{"formula": "rutile germanium dioxide", "case": "Tc_Ge defect, charge +1, spin 1, about C2h symmetry, nucleus: Ge with 6 O at 1.85 to 1.91 Å, 3.48 Å from the atom with the most spin, mean of 4 alike", "xc": "HSE06", "remark": "the ground state is unsure", "germanium-73 quadrupole coupling constant (QCC) [MHz]": 15.3, "η": 0.24, "Voronoi spin population of the atom [electrons]": 0.003, "Ns↑ − Ns↓ in the atom's PAW sphere [electrons]": 0.001, "l = 1 component of the spin population in the atom's PAW sphere [electrons]": 0.002, "integrated d spin density inside the atomic PAW sphere [electrons]": 0.001}
{"formula": "monoclinic zirconia", "case": "Va_O-Ge_Zr, charge -1, spin 1/2, on the O site with 3 Zr at a mean 2.09 Å, about C1 symmetry, nucleus: Ge with 2 O at 1.88 to 1.93 Å, part of the defect and with the most spin", "xc": "DD-PBE0 on HSE06 geometries", "germanium-73 quadrupole coupling constant (QCC) [MHz]": -45.1, "Voronoi spin population of the atom [electrons]": 0.438}